reaction TiCpCl3* → TiCpCl2* + Cl* on Al-terminated Al3Ti(110) precovered with 17.9 Ti per nm², simulation cell of 1.4 nm² in the surface plane
functional: rev-vdW-DF2
remark: the surface itself rearranges; the program warned about an electronic state; the layer rearranges into a lower form than its reference
Ti-Cl distance in the transition state (breaking bond): 3.23 Å
magnitude of the transition state's imaginary frequency (rigid slab): 90 cm-1
zero-point correction to the forward barrier: -0.01 eV